formula	symmetry	functional	remark	energy relative to the composition-weighted average of MoTe2 and WTe2 in their P-6m2 forms [meV atom⁻¹]
MoW3Te8	P-6m2	PET-MAD-S 1.6 (machine-learned potential)	doubtful: it includes the strain energy of another functional's geometry	2.946
Mo3WTe8	P-6m2	hybrid DFT (HSE06)	doubtful: it includes the strain energy of another functional's geometry	-1.131